crystal & case & functional & remark & E_des of the etch product [eV] \\
\hline
(100) HfF4 surface & reaction Hf(OiPr)4* → Hf vacancy + Hf(OiPr)4(g) at a top Hf atom (originally bonded to 6 F), in-plane supercell area: 1.52 nm2 & HSE06-D3(BJ)//r²SCAN+rVV10 & not checked against measurements; a state may be metastable & 3.99 \\
surface-fluorinated α-Al2O3(0001), 15.3 F nm⁻² & reaction Al(dmae)3* → Al vacancy + Al(dmae)3(g) (dmae = 2-dimethylaminoethoxide) at a top Al atom (originally bonded to 3 O and 3 F), in-plane supercell area: 1.37 nm2 & HSE06-D3(BJ)//r²SCAN+rVV10 & not checked against measurements; a state may be metastable; crowded by its periodic images & 3.48 \\
six-coordinated surface site of ScF3(100) & reaction Sc(OCH3)* + 2 F* → Sc vacancy + ScF2(OCH3)(g) at a top Sc atom (originally bonded to 6 F), in-plane supercell area: 1.62 nm2 & RPBE//r²SCAN+rVV10 & not checked against measurements; includes a rearrangement of the surface; the vacancy's form may be peculiar to r2SCAN+rVV10 & 4.06 \\
m-ZrO2(-111), clean surface & reaction Zr(SCH3)4* + 4 H* (on O) → Zr vacancy holding 4 H + Zr(SCH3)4(g) at a top Zr atom (originally bonded to 6 O), in-plane supercell area: 1.33 nm2 & rev-vdW-DF2//r²SCAN+rVV10 & not checked against measurements; a state may be metastable & 4.43 \\